First-principles data

Calculations on KCd3Cl7·4H2O (P21/m) with HSE06 yield a calculated lowest direct bandgap of 5.04 eV. With r²SCAN+D4, we obtain for GaTeCl (P63mc) a ΔE_f of -0.85 eV atom⁻¹. Calculations on SrPF7 (P21/c) with r2SCAN yield a mass per unit volume of 3.54 g/cc, an E_hull (compound itself excluded from the hull) of -22 meV per atom and an atomisation energy per atom of 4.58 eV atom⁻¹. With r²SCAN, averaged at 300 K, we obtain for Y2CaO3Te (P42/mnm) an average hole effective mass of 0.47 m_e. With r2SCAN, we obtain for K2PdH2 (Fdd2) a calculated lowest direct bandgap of 1.90 eV. With PBE, we obtain for RhLaH3 (Pm-3m) an average volume per atom of 11.0 Å³/atom. With rev-vdW-DF2, we obtain for ordered SClI (C2/c) a ΔE_f of -0.14 eV atom⁻¹. Calculations on Sr3B2Se6 (R-3c) with r²SCAN+rVV10 yield a net magnetic moment μ of 0.00 μB per atom. Calculations on Li2Mg5Ge2Te8 (P-3m1) with HSE06 yield a calculated lowest direct bandgap of 1.65 eV and a calculated E_g (with SOC) of 1.36 eV. Calculations on K2Sr(SO4)2 (R-3m) with r2SCAN yield a net magnetic moment μ of 0.00 μB per atom. With r2SCAN, we obtain for HfMgN2 (I41/amd) a mass per unit volume of 8.59 g/cc, an E_hull (compound itself excluded from the hull) of -158 meV per atom and an atomisation energy per atom of 6.09 eV atom⁻¹. Calculations on CaCuTeI (P-3m1) with HSE06+D3 yield a calculated lowest direct bandgap of 2.66 eV, a mass per unit volume of 5.28 g/cc and an E_hull (compound itself excluded from the hull) of 29 meV per atom.